Computed values

At the PBEsol on HSE06 bands + spin-orbit coupling level, wurtzite carborundum (at 5 gigapascals) (remark: doubtful) shows an electron mobility perpendicular to the c axis at 300 K of 1362 cm²/(V s). Experiment gives SiC (4H, P63mc) an electron mobility of 1000 cm²/(V s) (in the basal plane, 298 K, low doping).